Task: estimate the DFT-r2SCAN result for P at the Σ5 (001) twist boundary in body-centred cubic Mo (one solute atom per 0.99 nm²) (remark: not checked against measurements).
Answer: solute segregation energy at the as-cleaved fracture surface, no redistribution to more stable sites, relative to a substitutional site in bulk Mo (negative means attraction to the surface) -2.79 eV

Task: estimate the DFT-r2SCAN result for S at the coincidence interface of Mo(110) with Ti-terminated TiN(111) (one solute atom per 0.98 nm², matched at 14:13 surface cells, rotated by 0.8°, TiN strained by 0.2% and -2.7%) (remark: not checked against measurements; an idealized interface, with no sites tried inside the TiN).
Answer: free-surface segregation energy of a solute from a substitutional site in bulk Mo to the TiN fracture surface (negative if bound) -5.10 eV